MgLuPd4In2 (R-3m), -0.75% uniaxial strain along [0001]
functional: LDA (VWN)
average DOS within approximately ±0.2 eV of the Fermi level: 0.375 states/eV per atom